Calculated properties

formula  space group  method  result
In2CrCl2F2  P-1  r2SCAN+U+rVV10  CB effective mass m_n* within the layers 0.81 m_0; density of states effective mass for electrons 1.4 m_0; electron effective density of states (Nc) at 300 K 4.1e+19 per cm³; spacing of the two lowest conduction bands in the spin channel of the CBM 0.32 eV; effective mass (holes) 16 m_0; in-plane hole effective mass m*_h,∥ 12 m_0
tellurite (TeO2)  -  r2SCAN+rVV10  CB effective mass m_n* within the layers 0.47 m_0; density of states effective mass for electrons 0.58 m_0; electron effective density of states (Nc) at 300 K 1.1e+19 per cm³; energy distance from the lowest conduction band to the next 0.47 eV; effective mass (holes) 1.1 m_0; in-plane hole effective mass m*_h,∥ 0.85 m_0
orthorhombic LiAt·H2O  Pmma  r2SCAN+rVV10  CB effective mass m_n* within the layers 0.30 m_0; density of states effective mass for electrons 0.27 m_0; electron effective density of states (Nc) at 300 K 3.5e+18 per cm³; energy distance from the lowest conduction band to the next 0.51 eV; effective mass (holes) 0.73 m_0; in-plane hole effective mass m*_h,∥ 0.79 m_0
triclinic Sn2MnBaF8  P-1  r2SCAN+U+rVV10  CB effective mass m_n* within the layers 0.82 m_0; density of states effective mass for electrons 1.4 m_0; electron effective density of states (Nc) at 300 K 4e+19 per cm³; spacing of the two lowest conduction bands in the spin channel of the CBM 0.06 eV; effective mass (holes) 18 m_0; in-plane hole effective mass m*_h,∥ 30 m_0
monoclinic IrHCl4  C2/c  r2SCAN+rVV10  CB effective mass m_n* within the layers 1.6 m_0; density of states effective mass for electrons 8.0 m_0; electron effective density of states (Nc) at 300 K 5.7e+20 per cm³; energy distance from the lowest conduction band to the next 0.00 eV; effective mass (holes) 4.1 m_0; in-plane hole effective mass m*_h,∥ 2.9 m_0
triclinic C10H10O5Pb  P-1  r2SCAN+rVV10  CB effective mass m_n* within the layers 1.6 m_0; density of states effective mass for electrons 1.7 m_0; electron effective density of states (Nc) at 300 K 5.5e+19 per cm³; energy distance from the lowest conduction band to the next 0.25 eV; effective mass (holes) 2.1 m_0; in-plane hole effective mass m*_h,∥ 2.0 m_0
orthorhombic UO2At  Cmcm  r2SCAN+rVV10  CB effective mass m_n* within the layers 2.9 m_0; density of states effective mass for electrons 6.0 m_0; electron effective density of states (Nc) at 300 K 3.7e+20 per cm³; spacing of the two lowest conduction bands in the spin channel of the CBM 0.02 eV; effective mass (holes) 1.0 m_0; in-plane hole effective mass m*_h,∥ 0.73 m_0
orthorhombic Pd2Se3  Cmcm  r2SCAN+rVV10  CB effective mass m_n* within the layers 0.45 m_0; density of states effective mass for electrons 1.7 m_0; electron effective density of states (Nc) at 300 K 5.6e+19 per cm³; energy distance from the lowest conduction band to the next 0.00 eV; effective mass (holes) 0.67 m_0; in-plane hole effective mass m*_h,∥ 0.49 m_0